r2SCAN run on NbS (P-3m1), Na substituting for Nb, 1 in 18 finished: D(E) averaged from about 0.4 eV below to about 0.4 eV above EF = 0.545 states/eV per atom
MS-B86bl run on GaPd5Y (P4/mmm, #123), cadmium substitutional on gallium, on 1 of 4 sublattice sites finished: D(E) averaged from about 0.4 eV below to about 0.4 eV above EF = 0.557 states/eV per atom